crystal; symmetry; system; functional; remark; result
Ni5Si2B; I4/mcm; -; r2SCAN meta-GGA; -; "D_calc 7.45 g/cm³; energy relative to competing phases 19 meV per atom; cohesive energy (E_coh) 5.29 eV atom⁻¹; electronic density of states at the Fermi level N(E_F) 0.30 per eV per atom"
Co4Pt3Sn; P-4m2; -; r2SCAN meta-GGA; -; "D_calc 14.09 g/cm³; energy relative to competing phases 103 meV per atom; cohesive energy (E_coh) 5.04 eV atom⁻¹; electronic density of states at the Fermi level N(E_F) 0.47 per eV per atom"
Mn2VF6; P42/mnm; -; r2SCAN+U; -; "maximal altermagnetic spin-splitting energy 0.04 eV; average altermagnetic (AM) splitting of opposite-spin bands 0.009 eV; energy of the lowest non-altermagnetic order relative to the lowest altermagnetic order 3.6 meV per magnetic atom"
Ac2Ti3O9; P4/mmm; -; r2SCAN meta-GGA; -; volume 13.1 A^3/atom
Ta2Os4PtAu intermetallic; I4/mmm; -; DFT (PBE); -; volume 15.5 A^3/atom
strontium calcium bromide (SrCa2Br6); R-3; -; r2SCAN+rVV10; -; net magnetization 0.00 Bohr magnetons per atom
potassium cobalt chloride (KCoCl4); I4_1/a; -; r2SCAN+U; -; "D_calc 2.32 g/cm³; energy relative to competing phases 62 meV per atom"
barium manganese oxide (BaMn2O3); Immm; -; r2SCAN meta-GGA; -; formation enthalpy -2.24 eV atom⁻¹
RbAl(SO4)2 (rubidium aluminum sulfate); P-3; -; r2SCAN meta-GGA; -; net magnetization 0.00 Bohr magnetons per atom
lanthanum thorium iron antimonide (LaTh2FeSb6); C222; -; r2SCAN meta-GGA; -; "maximum atomic magnetic moment μ_max 2.73 μB; saturation magnetic polarisation J_s 0.00 T; magnitude of the spin polarisation P at the Fermi energy 0.0 %; ferromagnetic stabilization energy relative to the lowest competing magnetic order -117.5 meV per magnetic atom"
Cs5I4Br; P4/m; -; the RPA on the volume (on PBEsol's orbitals); -; V_0 (RPA) 45.19 A^3/atom
Rb5Te2Br; R3m; -; r2SCAN meta-GGA; -; net magnetization 0.00 Bohr magnetons per atom
potassium iron technetium sulfide (K2FeTcS4); P4_222; -; r2SCAN+rVV10; the magnetic order is undecided; "maximum atomic magnetic moment μ_max 2.78 μB; saturation magnetic polarisation J_s 0.06 T; magnitude of the spin polarisation P at the Fermi energy 100 %; ferromagnetic stabilization energy relative to the lowest competing magnetic order -69.1 meV per magnetic atom"
Tl7Fe2O2Cl8; P4/mmm; -; r2SCAN meta-GGA; -; "D_calc 6.39 g/cm³; energy relative to competing phases 68 meV per atom; cohesive energy (E_coh) 3.30 eV atom⁻¹"
scandium carbide (Sc4C3); I-43d; -; HSE06 hybrid DFT; -; calculated band gap 1.01 eV
Ba2ScAlTe5; Cmc21; start: r²SCAN; G0W0@r2SCAN; -; "minimum direct band gap E_g (G0W0 on r2SCAN) 2.37 eV; lowest direct bandgap relative to the fundamental bandgap (one-shot GW from r2SCAN) 0.15 eV"
BaRaSiS4; Pnma; -; r2SCAN meta-GGA; -; ion-clamped dielectric constant (r²SCAN) 4.66
Mo3HSI3; C2/m; -; r2SCAN meta-GGA; -; formation enthalpy -0.41 eV atom⁻¹
Mn2NiAl intermetallic; I-4m2; -; r2SCAN+rVV10; -; volume 12.5 A^3/atom
sodium tungsten oxide (Na4WO5); I4; -; DFT (PBE); -; "D_calc 4.46 g/cm³; energy relative to competing phases 13 meV per atom; cohesive energy (E_coh) 4.80 eV atom⁻¹"
magnesium iron sulfide (MgFe2S4); R3m; -; r2SCAN meta-GGA; -; formation enthalpy -0.76 eV atom⁻¹
rubidium gadolinium oxide (Rb17Gd5O16); P2_1/m; -; r2SCAN meta-GGA; -; "D_calc 4.44 g/cm³; energy relative to competing phases 7 meV per atom; cohesive energy (E_coh) 4.06 eV atom⁻¹"
lanthanum magnesium antimonide (La2MgSb4); P-4m2; -; r2SCAN meta-GGA; -; volume 31.0 A^3/atom
Be2SiON2; I-4m2; -; r2SCAN meta-GGA; -; net magnetization 0.00 Bohr magnetons per atom
sodium bismuth antimonide (Na2BiSb); P2_1/c; -; HSE06 hybrid DFT; -; calculated band gap 0.56 eV
vanadium nickel antimonide (VNi2Sb2); I-42d; -; r2SCAN+rVV10; -; calculated band gap 0.00 eV
MnEuSbF; P4/nmm; -; r2SCAN meta-GGA; the magnetic order is undecided; net magnetization 0.00 Bohr magnetons per atom
Mo7P; Pm-3; -; DFT (PBE); -; "D_calc 9.51 g/cm³; energy relative to competing phases 173 meV per atom; cohesive energy (E_coh) 5.97 eV atom⁻¹; electronic density of states at the Fermi level N(E_F) 0.74 per eV per atom"
Mg3B2N4; Ibam; ion: Mg, by: vacancy, directions: 1; a learned potential (on structures that it relaxed and DFT didn't); -; Mg vacancy migration barrier from a machine-learned potential 1.13 eV
Lu2O5H4; P2_1; -; r2SCAN+D4; -; formation enthalpy -2.36 eV atom⁻¹
gold iridium fluoride (AuIrF8); C2/m; -; DFT (PBE); -; formation enthalpy -1.26 eV atom⁻¹
V5Si2O13; P1; -; r2SCAN+U; the magnetic order is undecided; "maximum atomic magnetic moment μ_max 1.42 μB; saturation magnetic polarisation J_s 0.39 T; ferromagnetic stabilization energy relative to the lowest competing magnetic order 0.0 meV per magnetic atom"